DFT results

According to RPBE on r2SCAN geometries, nickel on the titanium site in TiTaN2 (I41/amd) (ordered phase of the alloy) (remark: not checked against measurements) has a solution energy (against bulk Ni and bulk Ti) of 3.26 eV.